Computed values

When the reaction N-H* + SiHCl3 → N-SiCl3* + H2 (first ligand exchange) on β-phase Si3N4(0001) at coverages of 6.0 NH2 nm⁻² and 6.0 NH nm⁻² (in-plane supercell area of 1.50 nm²) is calculated with r²SCAN+rVV10, the highest occupied level of the slab (before the step, relative to vacuum) is -4.24 eV, the lowest unoccupied level of the slab (before the step, relative to vacuum) is -0.54 eV, the highest occupied level of the slab (after the step, with any gaseous product gone, relative to vacuum) is -4.87 eV and the lowest unoccupied level of the slab (after the step, with any gaseous product gone, relative to vacuum) is -0.96 eV.
When amorphous HfO2 with a starting OH coverage of 6.7 nm⁻² and an adsorbed HF loading of 6.7 nm⁻² (surface area of 1.20 nm² per cell) is calculated with HSE06//r²SCAN+rVV10 (remark: a rebuilt layer, which a real surface needn't reach; one patch of a glass that a learned potential made), the highest occupied level of the slab (relative to vacuum) is -7.43 eV and the lowest unoccupied level of the slab (relative to vacuum) is -1.84 eV.
We ran r²SCAN+rVV10 on the etch step (*Si)SiI3 + H2O(g) → *SiH + SiI3(OH)(g) (H2O breaking the last Si-Si back bond) on Si(111) surface with each topmost Si atom bonded to one H atom (simulation cell of 1.15 nm²) (remark: its k-points omit Γ, so the gap may be too wide) and found that its highest occupied level of the slab (before the step, relative to vacuum) is -5.29 eV, its lowest unoccupied level of the slab (before the step, relative to vacuum) is -3.86 eV and its highest occupied level of the slab (after the step, with any gaseous product gone, relative to vacuum) is -5.05 eV.
When the etch step (*O)3SiCl + HF(g) + H2O(g) → (*O)3SiF + HCl(g) + H2O(g) (HF replacing Cl, with H2O as the proton's relay) on SiO2(101) (α-cristobalite, 4.9 Cl/nm²) (simulation cell of 1.63 nm²) is calculated with r²SCAN+rVV10, the highest occupied level of the slab (after the step, with any gaseous product gone, relative to vacuum) is -8.61 eV, the lowest unoccupied level of the slab (after the step, with any gaseous product gone, relative to vacuum) is -1.82 eV and the change in the cell's outward dipole (after the step, with any gaseous product gone, from the surface before the step) is -0.04 e Å.